Calculated properties

UPSe in P4/nmm, tetragonal by r2SCAN (remark: metallic, and in good metals electrons carry most of the heat) -> Pugh's ratio B/G 1.82, longitudinal wave velocity 4.10 km s⁻¹, shear wave velocity 2.31 km s⁻¹, mean acoustic wave velocity 2.57 km s⁻¹, Debye temperature 274 K, minimum lattice thermal conductivity 0.62 W m-1 K-1
Sr2AgAu in Amm2 by r2SCAN -> average atomic basin volume of strontium from Bader analysis 22.2 Å3, average atomic basin volume of silver from Bader analysis 37.0 Å3, average atomic basin volume of gold from Bader analysis 40.2 Å3
Dy5C2Br9 in P21/c, monoclinic by r2SCAN+rVV10 -> hole effective mass at 5° from the c* axis 6.6 m_0, hole effective mass along the b axis 18 m_0, m_h* (5° from a) 30 m_0
TaAgAu4 in P4/mmm, tetragonal by r2SCAN -> formation energy per atom -0.07 eV atom⁻¹